DFT results

According to PBE+D3(BJ), ordered W0.5Mo0.5SSe (P3m1) has an effective mass of electrons of 0.55 m0.
According to DFT-PBE, W2S3Se (P3m1) has an effective mass of electrons of 0.50 m0.
According to r²SCAN+rVV10, an atomically thin sheet of GaTe (-2% in-plane biaxial strain) has an effective mass of electrons of 0.28 m0.
At the PBEsol+D3 level, Zn5CdS6 (P3m1) (biaxial ε∥ = +1%, (0001) plane) shows an effective mass of electrons of 0.16 m0.
According to DFT (LDA), In6P5As (C222) has an effective mass of electrons of 0.03 m0.
According to rev-vdW-DF2, SnPbO2 (P4mm) (+1.5% uniaxial deformation along [110], cell otherwise fixed) has an effective mass of electrons of 0.29 m0.
According to DFT (r2SCAN), GaInO3 (R3c) (+1.5% strain applied along the [0001] axis) has an effective mass of electrons of 0.21 m0.
At the vdW-DF2 level, CdHgCl2Br2 (P21/m) (-0.8% uniaxial strain along [010]) shows an effective mass of electrons of 0.33 m0.
At the SCAN level, a sheet of SnPtS4 shows an effective mass of electrons of 0.53 m0.
According to DFT-PBEsol, V6Na3N11 (P4bm) has an effective mass of electrons of 1.41 m0.
At the DFT (LDA) level, GeSi5C6 (P3m1) shows an effective mass of electrons of 0.47 m0.
At the DFT (r2SCAN) level, ordered SrHf0.5Ti0.5O3 (Amm2) (biaxial ε∥ = +1.5%, (001) plane) shows an effective mass of electrons of 2.05 m0.
At the DFT-PBE level, ScGaAl4N6 (P3m1) shows an effective mass of electrons of 1.02 m0.
At the DFT (r2SCAN) level, PbSrZr2O6 (P4/mmm) (remark: doubtful) shows an effective mass of electrons of 0.83 m0.
According to rev-vdW-DF2, In2PCl (P-6m2) (remark: doubtful) has an effective mass of electrons of 0.63 m0.
According to DFT (LDA), WIn6O12 (R-3) has an effective mass of electrons of 0.25 m0.
At the DFT-PBE level, ordered ZrSn0.5Si0.5O4 (I-4m2) ((001) biaxial strain, ε∥ = +2%, ε⊥ = 0) shows an effective mass of electrons of 0.71 m0.
At the PBE+D3(BJ) level, Sn2TiS4Se2 (P-3m1) (biaxial ε∥ = +0.8%, (0001) plane) (remark: doubtful: the gap is so narrow that the bands may be inverted) shows an effective mass of electrons of 0.45 m0.
According to LAK, AlB2N3 (Fmm2) has an effective mass of electrons of 0.65 m0.
According to mBJ, 15R-ZnS (+2.25% shear deformation between [11-20] and [1-100]) has an effective mass of electrons of 0.27 m0. In experiments on unstrained ZnS (phase not stated), the electron mass is 0.28 m_e (300 K).
According to DFT (r2SCAN), Al3PAs2 (I-4m2) (remark: doubtful) has an effective mass of electrons of 0.32 m0.
At the DFT (r2SCAN) level, K2NiF4-type TiSr2O4 (4 GPa) (remark: doubtful) shows an effective mass of electrons of 0.63 m0.
According to DFT-PBE, ordered Mg0.25Zn0.75Te (P3m1) has an effective mass of electrons of 0.10 m0.
According to DFT (r2SCAN), InB5Al2N8 (I-4m2) has an effective mass of electrons of 0.47 m0.
At the DFT-PBEsol level, Pb2ZrTiO6 (Pmm2) (+4.5% biaxial strain in the (001) plane, other dimensions held) (remark: doubtful: the cells may differ in a second way, such as a distortion that only some of them made, so their differences needn't come from the stated change) shows an effective mass of electrons of 0.38 m0.
At the DFT-PBE level, HfGeO4 (P-4m2) shows an effective mass of electrons of 0.26 m0.
According to DFT-PBE, wurtzite GaP has an effective mass of electrons of 0.18 m0. In experiments on GaP (F-43m), the electron mass is 0.25 m_e (n-type, cyclotron mass, B along [100], pulsed-field cyclotron resonance).
According to DFT-PBE, GeHf5N8 (I-4) (biaxial ε∥ = -2.25%, (001) plane) has an effective mass of electrons of 0.66 m0.
According to DFT (LDA), 2H-WTe2 (P63/mmc) has an effective mass of electrons of 0.42 m0.
At the vdW-DF2 level, B2NP (P-6m2) shows an effective mass of electrons of 0.19 m0.
According to PW91, rock salt CsI has an effective mass of electrons of 0.34 m0. Experiment gives CsI (CsCl type, Pm-3m) an electron mass of 0.42 m_e (band mass, not polaron mass).
According to DFT-PBE, Pb2HfTiO6 (Pmm2) (remark: doubtful) has an effective mass of electrons of 1.18 m0.